First-principles data

[r2SCAN] rhombohedral thallium indium diselenide(10-14) slab (space group R-3m): surface formation energy = 0.22 J/m^2
[HSEsol] monoclinic ordered Hf0.3Ti0.7O2 (space group P2/c): atomic volume = 10.2 A^3/atom
[r2SCAN+rVV10] PbSnTeSe (space group P4/nmm): magnetic moment per atom = 0.00 μ_B/atom
[r2SCAN] orthorhombic chromium tetraboride (space group Pnnm): 300 K resistivity of 8-nm-wide square nanowires from r2SCAN, corrected for spin-orbit interaction where applicable = 39.6 uOhm cm, electron transport relaxation time τ_tr at room temperature (Drude model, r2SCAN, incl. any SOC correction) = 65.4 fs, electron-phonon resistivity at 77 K in the Ziman approximation = 0.42 uOhm cm, plasma energy ħω_p calculated with r2SCAN, including any SOC shift = 2.17 eV, phonon-limited TCR at room temperature (r2SCAN, including any SOC correction) = 0.583 % per K, maximum-to-minimum directional resistivity ratio from r2SCAN with any spin-orbit coupling correction = 4.53
[r2SCAN] cubic Be1 Ni1 P1 (space group F-43m): r2SCAN resistivity of a square wire of width 8 nm at room temperature = 27.5 uOhm cm
[PBEsol] trigonal Ni1 Rb2 Zn6 (space group P321): atomic volume = 26.7 A^3/atom
[r2SCAN, for the best-conducting or the mean polarisation] Y2SnSe2 (space group P4/nmm) (remark: above a zero of ε1 at 2.04 eV that is too damped to count): lowest plasmon energy for the electric field along the most conductive direction or averaged over directions = 16.32 eV
[r2SCAN] Ag2Be6ScAlO10 (space group P-3m1): formation energy per atom = -2.62 eV/atom
[Boltzmann equation in r2SCAN+U] orthorhombic Cu3 O4 Pd1 (space group Cmmm), temperature: 300: mean relative phonon linewidth at room temperature (BTE, r2SCAN+U) = 0.65 %, proportion of κ_lat due to intermode phonon tunnelling at room temperature (Boltzmann transport, r²SCAN+U) = 0.38 %
[r2SCAN] rhombohedral Al1 Zn3 (space group R-3m): spin polarization of the current (negative for minority spin) = 0.00 %, minimum plasma frequency over all directions = 9.85 eV, maximum plasma frequency over all directions = 10.28 eV, ρλ figure of merit = 7.3 10⁻¹⁶ Ω m², ρ × λ (best axis) = 7.2 10⁻¹⁶ Ω m², (ρλ)_max (worst axis) = 7.4 10⁻¹⁶ Ω m²
[r2SCAN+rVV10] rhombohedral Co1 Fe1 Sb1 Sn1 Ta2 (space group R3m), temperature: 300: lattice thermal conductivity along [001] at room temperature obtained by solving the BTE with r2SCAN force constants = 24.71 W/m·K
[r2SCAN] cubic Ta1 Tc1 (space group Pm-3m): incompressibility = 274 GPa
[r2SCAN with the gap of HSE06, with independent particles] Ca2TeBrCl (space group R3m): k_film(193 nm) = 1.00, film RI at 193 nm = 2.41
[Boltzmann equation in r2SCAN, with N's mass set to 11] trigonal C1 Ga1 Ge1 N1 (space group P3m1), temperature: 300, mass of: N, mass: 11.0: off-diagonal share of the phonon thermal conductivity at room temperature from r2SCAN Boltzmann transport with one atomic species assigned a different mass = 0.00 %, four-phonon scattering fraction for heat-carrying modes at room temperature from the Boltzmann transport equation with r2SCAN and an altered atomic mass for one element = 3.0 %, phonon MFP at 50% κ_L accumulation at room temperature from the r2SCAN BTE with the atomic mass of one element modified = 338.3 nm, κ_L along a at room temperature (BTE, r2SCAN, one element's mass modified) = 199.35 W/m·K, phonon thermal conductivity along the b axis at room temperature from r²SCAN Boltzmann transport calculations with the mass of one atomic species modified = 199.35 W/m·K, r²SCAN Boltzmann transport lattice thermal conductivity κ_lat along c at room temperature with an artificial mass for one element = 167.86 W/m·K
[ensemble Monte Carlo (on r2SCAN's valleys corrected by HSE06)] orthorhombic gallium selenide (space group Pnnm), bands: hse06, direction: fastest, kelvin: 300, field: 100, length: 50 (remark: with couplings borrowed from higher states): peak electron drift velocity = 0.59 10⁷ cm/s, field strength at which the electron drift velocity rises to 90% of its maximum = 46 kV/cm, drop in electron drift velocity from its peak to its value at twice the peak field = 10 %, electron v_d (100 kV/cm) = 0.58 10⁷ cm/s, mean electron energy ⟨E⟩ (F = 100 kV/cm) = 0.131 eV, mean electron velocity over the first 50 nm of travel (E = 100 kV/cm) = 0.64 10⁷ cm/s
[r2SCAN] tetragonal H1 Re4 Ti4 (space group P4/mmm): incompressibility = 240 GPa